First-principles data

1. bixbyite In$_{2}$O$_{3}$, nitrogen–tin defect pair (NO–SnIn), charge +1, spin 1/2, on the In site with 6 O at a mean 2.18 Å, about C1 symmetry, nucleus: In with 5 O at 2.09 to 2.24 Å and 1 N at 2.51 Å, 2.51 Å from the atom with the most spin: PBEsol on HSE06 geometries (remark: the isotropic part lacks core polarization) isotropic ¹¹⁵In hyperfine coupling a -157 MHz, axial ¹¹⁵In hyperfine coupling b (A∥ = a + 2b) 10.6 MHz